monoclinic copper diselenite (CuSe2O5) (space group C2/c), (100) surface plane; r2SCAN+U+rVV10; VBM depth below vacuum: 6.27 eV
Ir3Si4 (space group I4122); PBEsol; net spin moment: 0.00 μB per atom
Zn24Be3S26 (space group Cm), (31-1) surface; r2SCAN; E_surf: 0.54 J/m2
(10-11)-oriented rhombohedral Ti2FeAl3 surface (space group R-3m); r2SCAN; E_surf: 1.74 J/m2